Calculated properties

| formula | symmetry | case | functional | result |
|---|---|---|---|---|
| HgP2 | Pna21 | (110) surface, ending in Hg over HgP2, from the bulk band edges | HSE06 | electron affinity χ 3.2 eV |
| AgTe3 | Im-3m | (211) surface, ending in half a plane of Te over AgTe | r²SCAN+rVV10 | surface formation energy 0.4 J m-2 |